Simulation summary

Tl2Ag2SnS4 (Ibam) by MACE-MPA-0 (machine-learned potential) → Voigt–Reuss–Hill shear modulus 8.32 GPa, Young's modulus E in the Hill approximation 22.60 GPa, Poisson's ratio (Hill) 0.359, longitudinal acoustic velocity (polycrystalline average) 2.482 km s⁻¹, v_t (polycrystal) 1.165 km s⁻¹, Debye temperature from elastic wave velocities 131.4 K
Ca2H2ClBr (P4mm) by r2SCAN+D3(BJ) → Voigt–Reuss–Hill shear modulus 26.36 GPa, Young's modulus E in the Hill approximation 64.77 GPa, elastic stiffness c11 100.2 GPa, elastic stiffness c12 22.66 GPa, elastic stiffness c13 30.53 GPa
KLaZr2O6 (P4/mmm) by r2SCAN meta-GGA → Voigt–Reuss–Hill shear modulus 89.30 GPa, Young's modulus E in the Hill approximation 227.8 GPa, elastic stiffness c11 312.5 GPa, elastic stiffness c12 73.17 GPa, elastic stiffness c13 102.4 GPa
Mg2SnSiN4 (Aem2) by PET-OMat-S+D3(BJ) (machine-learned potential) → Voigt–Reuss–Hill shear modulus 75.67 GPa, Young's modulus E in the Hill approximation 193.1 GPa, maximum zone-centre vibrational frequency of the computational cell 895.6 cm-1, energy difference ΔE with respect to the I-4 ordered configuration 38.60 meV/atom